{"formula": "Zn2GaSbN4", "sg": "Pmn21", "case": "(120) surface", "xc": "r²SCAN", "surface energy [J/m²]": 1.31}
{"formula": "tetragonal AlOs4Ti2Sb", "sg": "P4/mmm", "case": "(111) face", "xc": "r²SCAN", "surface energy [J/m²]": 2.76}
{"formula": "cubic Cu4PdY", "sg": "F-43m", "case": "(111) face", "xc": "r²SCAN", "surface energy [J/m²]": 1.51}
{"formula": "tetragonal Ga2FeMn", "sg": "P4/mmm", "case": "(111) face", "xc": "r²SCAN", "surface energy [J/m²]": 1.27}
{"formula": "tetragonal GaNdN2", "sg": "I-42d", "case": "(102) face", "xc": "r²SCAN", "surface energy [J/m²]": 1.27}
{"formula": "trigonal Rh12GaSb11Se12", "sg": "P3", "case": "(20-21) face", "xc": "r2SCAN+rVV10", "surface energy [J/m²]": 1.33}
{"formula": "rhombohedral Ag12Pd3Mg2Ba2", "sg": "R-3m", "case": "(12-32) face", "xc": "r²SCAN", "surface energy [J/m²]": 0.90}
{"formula": "NaSc24Sb6N21", "sg": "P-31m", "case": "(0001) surface", "xc": "r²SCAN", "surface energy [J/m²]": 0.28}
{"formula": "monoclinic Ca5Ba3Na2B6N12", "sg": "P2/m", "case": "(021) face", "xc": "r²SCAN", "surface energy [J/m²]": 1.05}
{"formula": "cubic BiK3Te3", "sg": "P213", "case": "(110) face", "xc": "r2SCAN+rVV10", "surface energy [J/m²]": 0.31}
{"formula": "monoclinic Pd5Ge2", "sg": "C2/c", "case": "(20-1) face", "xc": "r²SCAN", "surface energy [J/m²]": 1.29}
{"formula": "cubic Si15C12N4", "sg": "I-43m", "case": "(110) face", "xc": "r²SCAN", "surface energy [J/m²]": 3.07}